DFT results

r²SCAN+rVV10 run on ordered Sr₀.₅Ca₂.₅P₂ in C2/m finished: average Bader volume of Sr = 19.9 Å³, average Bader volume of Ca = 15.6 Å³, average Bader volume of P = 43.5 Å³
r2SCAN run on LiCu₂F₆ in P4₂/mnm finished: average Bader volume of Li = 2.9 Å³, average Bader volume of Cu = 7.7 Å³, average Bader volume of F = 12.7 Å³
r2SCAN run on BaPtGa₆ in P4/mmm finished: average Bader volume of Ba = 25.4 Å³, average Bader volume of Pt = 23.9 Å³, average Bader volume of Ga = 18.7 Å³
r²SCAN+rVV10 run on C18H48GeSi4 in R3 finished: average Bader volume of Ge = 25.7 Å³, average Bader volume of Si = 7.9 Å³, average Bader volume of C = 12.0 Å³, average Bader volume of H = 7.1 Å³